DFT results

formula; symmetry; system; theory; remark; result
PdCu3; No. 194; H_{i}^{×}, simulation box of 24 atoms; GGA-PBEsol; -; density of states within about 0.4 eV of the Fermi energy 0.311 states/eV per atom
Al3InPSb3; Pm; -; PET-OMat-S (machine-learned potential); -; "Voigt–Reuss–Hill shear modulus 26.73 GPa; Hill Young's modulus E_H 68.00 GPa; highest Γ-point phonon frequency of the simulation cell 409.8 cm-1; enthalpy of mixing ΔH_mix from the R3m end members Al4PSb3 and In4PSb3 -3.071 meV/atom; VRH Poisson's ratio 0.272; Vickers hardness predicted by an empirical model 4.036 GPa"
MgCrAlO4 spinel; No. 74; -; GGA-PBEsol; -; "density of states within about 0.4 eV of the Fermi energy 0.290 states/eV per atom; spin polarisation in the vicinity of the Fermi level 100 %; Voigt–Reuss–Hill shear modulus 53.85 GPa; Hill Young's modulus E_H 147.2 GPa; highest Γ-point phonon frequency of the simulation cell 719.6 cm-1; largest atomic spin magnetic moment 2.377 μB"
TaWMo; I4mm; (110) surface, 13.5 Å film; LDA; -; density of states within about 0.2 eV of the Fermi energy 0.628 states/eV per atom
YLu3S4Te2; C2; -; HSE06; doubtful: it includes the strain energy of another functional's geometry; enthalpy of mixing ΔH_mix from the Immm end members Lu2S2Te and Y2S2Te 0.817 meV/atom
CuNiZn2Ge; P2/m; -; r²SCAN; -; "lattice constant a 5.048 angstrom; unit-cell parameter b 3.990 angstrom; unit-cell parameter c 6.893 angstrom; mass density 7.791 g/cm³; mean nearest-neighbor separation 2.425 angstrom; conventional-cell β 90.22 degrees"
Cs3Te2Se2 (110) surface; No. 2; t_film = 4.4 Å; GGA-PBEsol; -; work function φ 3.93 eV
La3In2Ga; No. 164; -; TM; -; calculated electronic band gap 0.00 eV
NdTe; -; (001) slab, thickness ~10 Å, La replacing the outermost Nd atoms; PBEsol+U; -; work function φ 2.79 eV
LaRu2GeSi; No. 107; Ge_{Si}^{×}, 25-atom cell, μ_i = μ_i(pure element); HSE06; doubtful: it includes the strain energy of another functional's geometry; formation energy E_f 0.53 eV
NiAgAl2 (110) surface; No. 123; t_film = 10.2 Å; GGA-PBEsol; -; surface energy 1.38 J m⁻²
CaAl2Se4; -; (100) film, about 7 Å thick (on the ordered crystal's own axes), with S for the outermost Se; r²SCAN; -; electron affinity χ 2.83 eV
Hf2VN3; No. 164; Ti_{V}, substitution level 1/4; PBEsol+DMFT; -; "max. long-lived d moment (PM state) 1.425 μB; largest instantaneous d-electron local moment 2.169 μB"
RaGa2SiSe6; No. 1; Se_{i}^{×}, 30-atom cell, μ_i = μ_i(pure element); PET-MAD-S 1.6 (machine-learned potential); -; formation energy E_f 1.63 eV
KOsOBr4; No. 12; two-dimensional (2D) nanosheet, 2-layer slab; vdW-DF-cx; -; work function φ 6.20 eV
SrCaPd2P2; No. 25; -; vdW-DF2; -; density of states within about 0.4 eV of the Fermi energy 0.512 states/eV per atom